Simulation summary

Formula & Symmetry & Case & Theory & Result \\
\hline
Mg$_{2}$CuAl & P4mm & - & HSE & N(E) within ~0.2 eV of E$_{F}$ 0.283 states/eV per atom; Fermi velocity averaged over the Fermi surface 12.26 10⁵ m/s \\
W2B3 & Imm2 & - & HSE & N(E) within ~0.2 eV of E$_{F}$ 0.215 states/eV per atom \\
InGe6Te8 & R-3 & sheet, 2 layers & rev-vdW-DF2 & N(E) within ~0.2 eV of E$_{F}$ 0.549 states/eV per atom \\
WRu$_{3}$CoSi$_{5}$ (110) & P4mm & film 4.1 angstroms in thickness & GGA-PBEsol & N(E) within ~0.2 eV of E$_{F}$ 0.670 states/eV per atom \\
Mn$_{5}$Al (100) & Cmmm & film 3.9 angstroms in thickness & HSEsol & N(E) within ~0.2 eV of E$_{F}$ 0.404 states/eV per atom; spin polarisation of the electronic states near the Fermi level -32.03 %; maximum spin magnetic moment on a single atom 3.813 μ_B \\
ZrPdSn (010) & Pnma & film 4.5 angstroms in thickness & r²SCAN & N(E) within ~0.2 eV of E$_{F}$ 0.725 states/eV per atom \\
MgPb$_{2}$Sn$_{2}$S$_{5}$ & R3m & - & r2SCAN+SOC & N(E) within ~0.2 eV of E$_{F}$ 0.018 states/eV per atom \\
CeSi & Pnma & - & r2SCAN+SOC & N(E) within ~0.2 eV of E$_{F}$ 2.186 states/eV per atom; maximum spin magnetic moment on a single atom 0.790 μ_B; maximum magnitude of the site-projected orbital moment 0.288 μ_B \\